Formula	Symmetry	Case	Theory	Result	experiment
InAuSe₂	I4̄2m, tetragonal	-	r2SCAN meta-GGA	rigidity modulus 9 GPa; tensile modulus 23 GPa	-
RuNiCaB₂	C2/c, monoclinic	-	r2SCAN meta-GGA	intermediate-to-maximum principal plasma frequency ratio 0.71; flat-surface solar absorptance 50 %; luminous transmittance in daylight (10 nm film) 28 %; −ε_1/ε_2 at 633 nm 0.00; reflectance (633 nm) 50 %; reflectance difference between polarizations at 633 nm 9 points	-
Hf4PdCu	Cmmm	(010) surface	r2SCAN meta-GGA	surface energy σ 1.84 J m-2	-
TiCu₂Se₃	C2/m, monoclinic	-	r²SCAN+rVV10	ρ 5.97 g/cm3; energy above the convex hull of competing phases -11 meV/atom; atomisation energy per atom 4.31 eV per atom	-
Ta₃LuO₉	P2₁/m, monoclinic	(102) surface plane	r2SCAN meta-GGA	surface energy σ 1.08 J m-2	-
MgPt7	Fm-3m	-	the Boltzmann equation for a metal (on r²SCAN's electron-phonon coupling, with PBEsol's spin-orbit correction)	electron λ_mfp (300 K, r2SCAN, any SOC correction applied) 5.4 nm; intrinsic (phonon-limited) resistivity ρ at 300 K 16.64 μΩ cm; electrical resistivity of a square nanowire 8 nm wide at 300 K (r2SCAN, with any SOC correction) 26.6 μΩ cm; electron Drude lifetime τ_D at T = 300 K from r2SCAN, with spin–orbit correction if any 9.1 fs; r2SCAN electrical resistivity anisotropy ratio (max/min, including any SOC correction) 1.00; lowest principal value of ρ_e-ph at 300 K from r2SCAN with any correction for spin-orbit interaction 16.64 μΩ cm	-
Fe₁₅O₁₆	P1, triclinic	-	r²SCAN+U	compression modulus 152 GPa	-
trimanganese silicide	I4̄, tetragonal	-	r2SCAN meta-GGA	largest atom-resolved magnetic moment 3.55 Bohr magnetons; net magnetization 0.00 T; magnitude of the spin polarization at the Fermi level 0.00 %; energy by which FM order is favored over the best competing order -61 meV per magnetic atom	Mn3Si (D0_3, Fm-3m): ordered moment 0.19 μB (for Mn, 4.2 K, B/D sites)
SnAg₂Te₂S	Cmc2₁, orthorhombic	-	G0W0 from r²SCAN (with r²SCAN's spin-orbit coupling added)	minimum vertical band gap from one-shot GW with spin-orbit coupling 0.45 eV; calculated offset of the smallest direct gap above the band gap in G0W0 with SOC 0.00 eV	-
PbBi2O6	P42/mnm	(110) surface	r2SCAN meta-GGA	E_vac − E_F 5.94 eV	-
MgHo₂	Cmcm, orthorhombic	(041) surface plane	r²SCAN+rVV10	E_vac − E_F 2.95 eV	-
ZnNa₂GeO₄	Pc, monoclinic	temperature: 300, mass of: Ge, mass: 28.0	Boltzmann equation in r²SCAN, with Ge's mass set to 28	average lattice thermal conductivity at 300 K (BTE, r2SCAN) with the atomic mass of one element changed 6.44 W/(m·K); lattice thermal conductivity along the most conductive direction at 300 K (BTE, r2SCAN, atomic mass of one element changed) 7.63 W/(m·K); lowest directional κ_L at 300 K (r2SCAN, phonon BTE, mass of one element altered) 4.96 W/(m·K); r2SCAN-BTE phonon thermal conductivity anisotropy factor (highest/lowest direction) at 300 K after changing the atomic mass of one element 1.54; orientationally averaged lattice thermal conductivity κ_l at 300 K with monoisotopic elements and mass substitution on one species (Peierls–Boltzmann equation, r2SCAN) 6.49 W/(m·K); mean relative phonon linewidth at 300 K (BTE, r2SCAN, one element's mass changed) 2.39 %	-
KCs₂	I4/mmm, tetragonal	-	linear response in r²SCAN	electron-phonon mass enhancement parameter λ 0.15	-
ScTiAs	P4/nmm	wavelength: 633, thickness: 10	PBEsol, from the optical spectrum	Drude plasma frequency 3.41 eV	-
In₃Co₂Hf₃	P6̄2m, hexagonal	-	r2SCAN meta-GGA	compression modulus 123 GPa	-
Zr₂YN₃	I4/mmm, tetragonal	-	anisotropic Eliashberg theory in r²SCAN	anisotropic Eliashberg Tc with the r2SCAN functional (incl. SOC correction, if any) 8.4 K	-
Sr3CrO6	Cmc21	-	r2SCAN meta-GGA	enthalpy of formation -2.64 eV per atom	-
PrPS	Pnma, orthorhombic	(101) surface plane	r²SCAN+rVV10	surface energy σ 0.81 J m-2	-
Cd₄BaGe₂	Cmmm, orthorhombic	-	r²SCAN, with independent particles	film k at 193 nm 1.68; 193 nm refractive index (RI) of the film 0.52	-
Zr₂Se₂S	C2/m, monoclinic	-	r2SCAN meta-GGA	rigidity modulus 44 GPa; tensile modulus 111 GPa	-
Ti₂Sc₂O₇	C2/m, monoclinic	(111) surface plane	r2SCAN meta-GGA	surface energy σ 1.03 J m-2	-
BeGeAsP	Cc, monoclinic	-	G0W0 from r²SCAN (with r²SCAN's spin-orbit coupling added)	minimum vertical band gap from one-shot GW with spin-orbit coupling 1.88 eV; calculated offset of the smallest direct gap above the band gap in G0W0 with SOC 0.34 eV	-
SnTi₂Si₃	C222₁, orthorhombic	-	r2SCAN meta-GGA	ρ 5.25 g/cm3; energy above the convex hull of competing phases 205 meV/atom; atomisation energy per atom 4.77 eV per atom; density of states at the Fermi level 0.35 per eV per atom	-
Al₃GaSb₄	P4̄3m, cubic	-	r²SCAN, on the structure from HSEsol, of the electrons alone, at long wavelengths	index of refraction computed with r²SCAN 3.327; r2SCAN birefringence 0.000	-